DFT results

## Al1 C1 Co2 Y1 (Cmcm, orthorhombic), hafnium substitutional on yttrium, 1 out of 6
r²SCAN+SOC results
electronic density of states near the Fermi level (within about 0.4 eV): 0.545 states/eV per atom

## NbCo2 (Fd-3m), Sc substituting for Nb, 1 in 8
HSEsol results
electronic density of states near the Fermi level (within about 0.4 eV): 0.532 states/eV per atom
spin polarization near the Fermi level: 16.15 %

## Hf2 Se8 Ta1 Ti1 (P2/m, monoclinic), chlorine substitutional on selenium (site 2 of 4), 1 out of 16
HSE06+D3(BJ) results
remark: doubtful: a reported test of magnetic order or of stability may not show what is said of it
electronic density of states near the Fermi level (within about 0.4 eV): 0.157 states/eV per atom

## CrSi2-type niobium digermanide, tungsten substitutional on niobium, 1 out of 9
DFT (LDA) results
electronic density of states near the Fermi level (within about 0.4 eV): 0.359 states/eV per atom

## Fe6 Ga1 Ir1 (R-3m, rhombohedral), neutral iridium vacancy, periodic cell with 32 atoms
mBEEF results
electronic density of states near the Fermi level (within about 0.4 eV): 0.568 states/eV per atom
spin polarization near the Fermi level: -28.64 %
net spin magnetic moment per cell: 67.41 Bohr magnetons
maximum local spin moment: 3.027 Bohr magnetons

## C14 TaCo₂, gallium substitutional on cobalt (site 2 of 2), 4.17% Ga-doped
DFT-HSE06 results
electronic density of states near the Fermi level (within about 0.4 eV): 0.418 states/eV per atom
spin polarization near the Fermi level: 22.67 %
net spin magnetic moment per cell: 51.6 Bohr magnetons
maximum local spin moment: 2.226 Bohr magnetons

## Bi3 Pt2 Te1 (P-3, trigonal)
DFT-HSE06 results
electronic density of states near the Fermi level (within about 0.4 eV): 0.379 states/eV per atom

## Al8 Ca1 Mn4 (I4/mmm, tetragonal), neutral manganese vacancy, periodic cell with 26 atoms
DFT-PBEsol results
electronic density of states near the Fermi level (within about 0.4 eV): 0.741 states/eV per atom
spin polarization near the Fermi level: -4.53 %
net spin magnetic moment per cell: 1.192 Bohr magnetons
maximum local spin moment: 0.769 Bohr magnetons

## C4 Ni1 Sc3 (Immm, orthorhombic), tungsten substitutional on scandium (8-fold site), 1 out of 12
r²SCAN+rVV10+SOC results
electronic density of states near the Fermi level (within about 0.4 eV): 0.327 states/eV per atom

## Ir2 Mg1 Nb2 (P4/mbm, tetragonal), tungsten substitutional on niobium, 1 out of 12
DFT-r2SCAN results
electronic density of states near the Fermi level (within about 0.4 eV): 0.585 states/eV per atom

## MnCoPd3Ni3 (P4mm)
DFT (LDA) results
electronic density of states near the Fermi level (within about 0.4 eV): 1.276 states/eV per atom
spin polarization near the Fermi level: -45.75 %
maximum local spin moment: 3.335 Bohr magnetons

## Co2Ni2IrAl5 (C2/m)
DFT (LDA) results
electronic density of states near the Fermi level (within about 0.4 eV): 0.489 states/eV per atom

## Ag11 Sr3 (C2/m, monoclinic), potassium substitutional on strontium (16-fold site), 1 out of 6
DFT-PBEsol results
electronic density of states near the Fermi level (within about 0.4 eV): 0.332 states/eV per atom

## As1 Bi2 P1 Sc4 (P2/m, monoclinic)
HSE03 results
electronic density of states near the Fermi level (within about 0.4 eV): 0.225 states/eV per atom

## C2 Ge1 Nb4 Sb1 (P-6m2, hexagonal)
r²SCAN+SOC results
electronic density of states near the Fermi level (within about 0.4 eV): 0.434 states/eV per atom

## Ag4Cu2Al7In (Pm), close pair
DFT-PBEsol results
electronic density of states near the Fermi level (within about 0.4 eV): 0.344 states/eV per atom
pairwise interaction energy ΔE_int (positive = repulsive): -0.054 eV